{"formula": "cubic CoSe2 (001)", "case": "5.8 Å film", "xc": "r²SCAN", "total magnetic moment per atom [μB per atom]": 0.33}
{"formula": "NbCoPb (110)", "sg": "F-43m, No. 216", "case": "10.6 Å film", "xc": "MACE-MPA-0 (machine-learned potential)", "specific surface energy [J/m2]": 1.51}